Calculated properties

HBr-dosed clean amorphous HfO2, 0.8 HBr/nm², recoil ejection of Br from the surface, bromine at the very top of the slab, attached through 1 Br–Hf bond, recoiling perpendicularly outward, 0 K, 1.19 nm² cell; r2SCAN+rVV10 on r2SCAN geometries (remark: not checked against measurements; a learned potential made the glass); frozen-atom removal energy (to take neutral Br far away with every atom frozen): 5.11 eV
H-passivated Si(110) (initially one H per top-layer Si) with HCl added at a coverage of 2.4 nm⁻², recoil ejection of Cl from the surface, PKA: Cl with 1 Cl–Si bond to the surface, depth from topmost atom: 1.01 Å, direction: outward normal, cell: 1.25 nm², temperature: 0 K; RPBE on r2SCAN geometries (remark: the same calculation in r2SCAN missed its lab check on differences between elements' cohesive energies); frozen-atom removal energy (to take neutral Cl far away with every atom frozen): 4.30 eV